Simulation summary

* orthorhombic Ca2TiO4 (Pnma), absolute temperature 300 K: DFT (r2SCAN) lattice thermal conductivity 6.4 W/(m K), isotopically pure lattice thermal conductivity 6.5 W/(m K), lattice thermal conductivity in 100 nm grains 4.4 W/(m K), lattice thermal diffusivity 2.9 mm²/s, isochoric heat capacity 2.17 MJ/(m³ K), heat capacity weighted anharmonic linewidth percent of frequency 1.6
* NaNbO2 (P63/mmc): DFT (r2SCAN) rms displacement along one axis at 298 K (Na) 0.082 Å, rms displacement along one axis at 298 K (Nb) 0.046 Å, rms displacement along one axis at 298 K (O) 0.063 Å